DFT results

PBEsol ΔSCF on r2SCAN+rVV10 geometries predicts that a Si atom (in H2ISi; bonded to 2 H and I, and to O of the surface) of the adsorbed product of the step O-H* + SiH2I2 → O-SiH2I* + HI on α-cristobalite SiO2(101) with 4.9 single silanols per nm² (coverage 0.61 per nm²) (remark: not checked against measurements; the product may have lower forms) has a Si 2p3/2 binding energy shift with respect to Si bound to 2 H and 2 I atoms in gaseous SiH$_{2}$I$_{2}$ of -0.24 eV.